DFT results

Calculations on antipolar orthorhombic (Pbca) HfO<sub>2</sub> doped with 6.25 cat.% Si (-3% biaxial strain relative to the polar phase's (001) plane, lowest-energy orientation for this phase, one Hf<sub>30</sub>Si<sub>2</sub>O<sub>64</sub> SQS cell) with r²SCAN+rVV10 yield a volume per cation site of 32.23 Å³ and a mean in-plane stress (positive if tensile) of -2.5 GPa.

Calculations on Mg,O-codoped wurtzite Al<sub>0.67</sub>Sc<sub>0.33</sub>N with 2.08% of the cation sites occupied by Mg and 2.08% of the anion sites by O (stress-free, single Al<sub>31</sub>Sc<sub>16</sub>MgN<sub>47</sub>O special quasirandom structure, lowest-barrier path found without constraints for polarization reversal in 48 formula units) with r²SCAN+rVV10 yield a volume per cation site (at the transition state) of 23.37 Å³, a c/a ratio (at the transition state) of 1.526 and a calculated band gap (at the transition state) of 3.29 eV.

Calculations on polar o-ZrO<sub>2</sub> with 6.25% of the cations replaced by Sc and 1.56% of the O sites left vacant as compensation ((111) epitaxial film, biaxial strain of +3%, alloy modelled by one Zr<sub>30</sub>Sc<sub>2</sub>O<sub>63</sub> SQS, spatially uniform switching by oxygen transit through the metal planes, via Pbcm) with r²SCAN+rVV10 (remark: the polar phase is strongly distorted) yield a volume per cation site (at the transition state) of 34.57 Å³ and a calculated band gap (at the transition state) of 3.73 eV.

Calculations on In,Nb-codoped polar orthorhombic Hf<sub>0.5</sub>Zr<sub>0.5</sub>O<sub>2</sub> (Pca2₁) with 12.5% In and 12.5% Nb on the cation sites (stress-free, single Hf<sub>12</sub>Zr<sub>12</sub>In<sub>4</sub>Nb<sub>4</sub>O<sub>64</sub> special quasirandom structure, lowest-barrier path found without constraints for polarization reversal in 32 formula units) with r²SCAN+rVV10 yield a volume per cation site (at the transition state) of 33.70 Å³ and a calculated band gap (at the transition state) of 3.65 eV.

With r²SCAN+rVV10, we obtain for vacancy-compensated Er-doped ZrO<sub>2</sub> (monoclinic, P21/c) with 6.25% Er on cation sites and 1.56% vacancies on O sites (-2% biaxial strain relative to the polar phase's (001) plane, lowest-energy orientation for this phase, one Zr<sub>30</sub>Er<sub>2</sub>O<sub>63</sub> SQS cell) a volume per cation site of 34.38 Å³ and a mean in-plane stress (positive if tensile) of -9.6 GPa.

With r²SCAN+rVV10, we obtain for polar o-Hf<sub>0.5</sub>Zr<sub>0.5</sub>O<sub>2</sub> with 12.5% of the cations replaced by B and 3.12% of the O sites left vacant as compensation (σ = 0, Hf<sub>14</sub>Zr<sub>14</sub>B<sub>4</sub>O<sub>62</sub> SQS (one configuration), homogeneous P reversal through P4_2/nmc) (remark: the tetragonal structure is no minimum here, so the path may pass by others) a volume per cation site (at the transition state) of 33.45 Å³ and a calculated band gap (at the transition state) of 4.39 eV.

Calculations on polar orthorhombic (Pca21) Hf0.5Zr0.5O2 ((001) film at +1% biaxial strain, one quasi-random Hf16Zr16O64 cell) with r²SCAN+rVV10 yield a volume per cation site of 33.96 Å³, a mean polar displacement of the anions from their fluorite sites of 0.278 Å and a mean in-plane stress (positive if tensile) of 4.5 GPa.

Calculations on vacancy-compensated Ga-doped ZrO<sub>2</sub> (monoclinic, P21/c) with 6.25% Ga on cation sites and 1.56% vacancies on O sites (0% biaxial strain relative to the polar phase's (001) plane, lowest-energy orientation for this phase, one Zr<sub>30</sub>Ga<sub>2</sub>O<sub>63</sub> SQS cell) with r²SCAN+rVV10 yield a volume per cation site of 34.70 Å³ and a mean in-plane stress (positive if tensile) of -0.2 GPa.

With r²SCAN+rVV10, we obtain for layered hexagonal (held flat) GaN with B on 6.25% of the cation sites (stress-free, one quasi-random Ga45B3N48 cell) a volume per cation site of 22.10 Å³ and a c/a ratio of 1.516.

Calculations on wurtzite GaN alloyed with Sc at 33.3% of the cation sites (zero external stress, random alloy modelled by one Ga<sub>32</sub>Sc<sub>16</sub>N<sub>48</sub> SQS) with r²SCAN+rVV10 yield a volume per cation site of 24.46 Å³, a c/a ratio of 1.573 and a mean internal parameter u of 0.3864.

Calculations on Pca21-phase Hf<sub>0.5</sub>Zr<sub>0.5</sub>O<sub>2</sub> with Mo on 12.5% and vacancies on 6.25% of the cation sites, the vacancies compensating the dopant charge (zero external stress, random alloy modelled by one Zr<sub>14</sub>Hf<sub>12</sub>Mo<sub>4</sub>O<sub>64</sub> SQS) with r²SCAN+rVV10 yield a volume per cation site of 34.29 Å³ and a mean polar displacement of the anions from their fluorite sites of 0.183 Å.

With r²SCAN+rVV10, we obtain for wurtzite ZnO with uncompensated vacancies on 4.17% of the O sites (stress-free, Zn48O46 cell, lowest unconstrained path found for polarization reversal in 48 formula units) a volume per cation site (at the transition state) of 23.35 Å³, a c/a ratio (at the transition state) of 1.597 and a calculated band gap (at the transition state) of 1.96 eV.

With r²SCAN+rVV10, we obtain for P42/nmc-phase HfO<sub>2</sub> whose cation sites are 18.8% Er and whose O sites are 4.69% vacant, the vacancies compensating the dopant (zero external stress, random alloy modelled by one Hf<sub>26</sub>Er<sub>6</sub>O<sub>61</sub> SQS) (remark: the tetragonal cell is distorted, and is tetragonal only on average; nearer to cubic than to tetragonal) a volume per cation site of 33.45 Å³.

With r²SCAN+rVV10, we obtain for wurtzite ZnO alloyed with Mg at 66.7% of the cation sites ((0001)-oriented film at -2% biaxial strain, single Mg<sub>32</sub>Zn<sub>16</sub>O<sub>48</sub> special quasirandom structure) a volume per cation site of 23.02 Å³, a c/a ratio of 1.634, a mean internal parameter u of 0.3772 and a mean in-plane stress (positive if tensile) of -4.3 GPa.

Calculations on non-polar orthorhombic (Pbcn) HfO2 with Ce on 6.25% of the cation sites, with the dopants filling adjacent cation planes in turn, normal to the polar phase's c axis (σ = 0, Hf<sub>30</sub>Ce<sub>2</sub>O<sub>64</sub> supercell) with r²SCAN+rVV10 yield a volume per cation site of 36.76 Å³.

Calculations on antipolar orthorhombic (Pbca) HfO2 with Al on 6.25% of the cation sites and compensating vacancies on 1.56% of the O sites (stress-free, one quasi-random Hf30Al2O63 cell) with r²SCAN+rVV10 yield a volume per cation site of 32.46 Å³.

With r²SCAN+rVV10, we obtain for layered hexagonal phase of AlN containing magnesium at 12.5% and tin at 12.5% of the cation sites, constrained to stay flat (zero external stress, random alloy modelled by one Al<sub>36</sub>Mg<sub>6</sub>Sn<sub>6</sub>N<sub>48</sub> SQS) a volume per cation site of 21.05 Å³ and a c/a ratio of 1.274.

Calculations on polar o-Hf<sub>0.5</sub>Zr<sub>0.5</sub>O<sub>2</sub> with 6.25% of the cations replaced by Ga and 1.56% of the O sites left vacant as compensation ((111)-oriented film at -1% biaxial strain, single Hf<sub>15</sub>Zr<sub>15</sub>Ga<sub>2</sub>O<sub>63</sub> special quasirandom structure) with r²SCAN+rVV10 yield a volume per cation site of 32.99 Å³, a mean polar displacement of the anions from their fluorite sites of 0.245 Å and a mean in-plane stress (positive if tensile) of -3.7 GPa.

Calculations on Sn-alloyed polar Pca2₁ HfO<sub>2</sub> with Sn on 25% of cation sites (σ = 0, Hf<sub>24</sub>Sn<sub>8</sub>O<sub>64</sub> SQS (one configuration), homogeneous P reversal through P4_2/nmc) with r²SCAN+rVV10 (remark: the tetragonal structure is distorted) yield a volume per cation site (at the transition state) of 33.74 Å³ and a calculated band gap (at the transition state) of 4.01 eV.

Calculations on polar o-ZrO<sub>2</sub> with 6.25% of the cations replaced by In and 1.56% of the O sites left vacant as compensation (zero stress, one Zr<sub>30</sub>In<sub>2</sub>O<sub>63</sub> SQS supercell, coherent switching, oxygen moving across the cation planes, Pbcm pathway) with r²SCAN+rVV10 yield a volume per cation site (at the transition state) of 33.40 Å³ and a calculated band gap (at the transition state) of 3.78 eV.

Calculations on cubic rocksalt (B1) AlN doped with germanium on 18.8% of the cation sites, charge-balanced by vacancies on 6.25% of the cation sites (zero external stress, random alloy modelled by one Al<sub>36</sub>Ge<sub>9</sub>N<sub>48</sub> SQS) with r²SCAN+rVV10 yield a volume per cation site of 16.75 Å³.

With r²SCAN+rVV10, we obtain for GaN (wurtzite, P6_3mc) ((0001) layer biaxially strained by 0%) a volume per cation site of 22.61 Å³, a c/a ratio of 1.629, a mean internal parameter u of 0.3767 and a mean in-plane stress (positive if tensile) of -0.1 GPa.

Calculations on layered hexagonal Ga<sub>0.75</sub>Sc<sub>0.25</sub>N alloyed with Lu (16.7% of the cation sublattice), flat layers imposed (zero external stress, random alloy modelled by one Ga<sub>28</sub>Sc<sub>12</sub>Lu<sub>8</sub>N<sub>48</sub> SQS) with r²SCAN+rVV10 yield a volume per cation site of 24.56 Å³ and a c/a ratio of 1.309.

Calculations on wurtzite AlN alloyed with Lu at 8.33% of the cation sites ((0001) film biaxially strained by +3%, one Al<sub>44</sub>Lu<sub>4</sub>N<sub>48</sub> SQS, P reversal in 48 f.u., lowest path found, path unconstrained) with r²SCAN+rVV10 yield a volume per cation site (at the transition state) of 22.52 Å³, a c/a ratio (at the transition state) of 1.514 and a calculated band gap (at the transition state) of 3.60 eV.

Calculations on Ge,Ti-codoped polar orthorhombic Hf<sub>0.5</sub>Zr<sub>0.5</sub>O<sub>2</sub> (Pca2₁) with 3.12% Ge and 3.12% Ti on the cation sites (zero external stress, random alloy modelled by one Hf<sub>15</sub>Zr<sub>15</sub>GeTiO<sub>64</sub> SQS) with r²SCAN+rVV10 yield a volume per cation site of 33.34 Å³ and a mean polar displacement of the anions from their fluorite sites of 0.261 Å.

With r²SCAN+rVV10, we obtain for antipolar orthorhombic ZrO<sub>2</sub> (space group Pbca) in which yttrium and cerium substitute for 6.25% and 3.12% of the cations, respectively, and 1.56% of the oxygen sites are left empty to compensate (zero external stress, random alloy modelled by one Zr<sub>29</sub>Y<sub>2</sub>CeO<sub>63</sub> SQS) a volume per cation site of 34.32 Å³.

With r²SCAN+rVV10, we obtain for wurtzite AlN with Be on 4.17% of the cation sites and Hf on 4.17% of the cation sites (stress-free, one quasi-random Al44Be2Hf2N48 cell, lowest unconstrained path found for polarization reversal in 48 formula units) a volume per cation site (at the transition state) of 21.25 Å³, a c/a ratio (at the transition state) of 1.602 and a calculated band gap (at the transition state) of 4.00 eV.

Calculations on wurtzite AlN with Mg on 16.7% of the cation sites and Hf on 16.7% of the cation sites ((0001) film at +2% biaxial strain, one quasi-random Al32Mg8Hf8N48 cell) with r²SCAN+rVV10 yield a volume per cation site of 23.18 Å³, a c/a ratio of 1.489, a mean internal parameter u of 0.4007 and a mean in-plane stress (positive if tensile) of 5.8 GPa.

Calculations on wurtzite AlN co-doped with Mg (16.7% of cation sites) and Ti (16.7% of cation sites) ((0001)-oriented film at +2% biaxial strain, single Al<sub>32</sub>Mg<sub>8</sub>Ti<sub>8</sub>N<sub>48</sub> special quasirandom structure) with r²SCAN+rVV10 yield a volume per cation site of 22.41 Å³, a c/a ratio of 1.508, a mean internal parameter u of 0.3959 and a mean in-plane stress (positive if tensile) of 6.5 GPa.

With r²SCAN+rVV10, we obtain for P42/nmc-phase ZrO<sub>2</sub> whose cation sites are 12.5% B and whose O sites are 3.12% vacant, the vacancies compensating the dopant (zero external stress, random alloy modelled by one Zr<sub>28</sub>B<sub>4</sub>O<sub>62</sub> SQS) (remark: the tetragonal cell is distorted, and is tetragonal only on average) a volume per cation site of 33.15 Å³.

With r²SCAN+rVV10, we obtain for Y,Nb-codoped polar orthorhombic HfO<sub>2</sub> (Pca2₁) with 12.5% Y and 12.5% Nb on the cation sites (σ = 0, Hf<sub>24</sub>Y<sub>4</sub>Nb<sub>4</sub>O<sub>64</sub> SQS (one configuration), homogeneous P reversal through P4_2/nmc) a volume per cation site (at the transition state) of 33.72 Å³ and a calculated band gap (at the transition state) of 3.60 eV.

Calculations on antipolar orthorhombic (Pbca) Hf<sub>0.5</sub>Zr<sub>0.5</sub>O<sub>2</sub> doped with 6.25 cat.% Si (zero external stress, random alloy modelled by one Hf<sub>15</sub>Zr<sub>15</sub>Si<sub>2</sub>O<sub>64</sub> SQS) with r²SCAN+rVV10 yield a volume per cation site of 32.86 Å³.